bare Ir(111) surface, surface Ir atom (bonded to H and 9 Ir, and to Al of the adsorbate; 0.1 Å above the adsorbate-free surface's top heavy atom) beside the adsorbed product of the step AlHMe2 → AlMe2* + H*, at a coverage of 0.98/nm²
functional: r2SCAN ΔSCF on r2SCAN+rVV10 geometries
remark: its lab check passed, but had no case like this; the product may have lower forms
Ir 4f7/2 BE (vs. EF, one-point calibration to experiment): 60.36 eV
Ir 4f7/2 core-level shift with respect to the substrate line: -0.45 eV
Ir 4f7/2 initial-state shift vs. the substrate line: -0.58 eV
screening component of the substrate-referenced iridium 4f7/2 binding-energy shift: 0.13 eV